crystal; symmetry; functional; modulus of rigidity (G) [GPa]; Young's modulus [GPa]
TaCoIr; P63/mmc; r2SCAN; 129; 335
MgBr2; P-3m1; r²SCAN+rVV10; 12; 31
Sc3Se2S2; No. 12; r2SCAN; 47; 114
Ti2Ta2Ni2C (titanium tantalum nickel carbide); No. 119; r2SCAN; 97; 253
intermetallic LiSn3; No. 221; r²SCAN+rVV10; 9; 24
Mn5Al; P2/m; r2SCAN; 70; 160
RaSc2O2 (radium scandium oxide); No. 139; r²SCAN+rVV10; 24; 59
HfPt2Cu; Pmmn; r2SCAN; 74; 200
V2AlN; P63/mmc; r2SCAN; 134; 318
PdSn3; Cmce; PBEsol; 29; 78
ordered Mg0.6Hg0.4Se; No. 119; r2SCAN; 16; 43
intermetallic Cu11Ag9; No. 8; r2SCAN; 28; 77